Compound; Symmetry; Theory; Imaginary part of the dielectric constant due to interband transitions at 3 eV; Imaginary part of the dielectric constant due to interband transitions at 5 eV
MgZrInAl; Pmmm; r2SCAN meta-GGA; 15; 13